DFT results

[HSE06] β-Si3N4, Sb_Si, charge 0, spin 1/2, about Cs symmetry, nucleus: N with 2 Si at 1.70 to 1.71 Å and 1 Sb at 1.99 Å, 1.99 Å from the atom with the most spin (remark: this charge is never the stable one): principal ¹⁴N hyperfine value (smallest in size) = 26.0 MHz, principal ¹⁴N hyperfine value (middle in size) = 26.5 MHz, principal ¹⁴N hyperfine value (largest in size) = 37.6 MHz, core-polarization part of the isotropic ¹⁴N hyperfine coupling = -2.98 MHz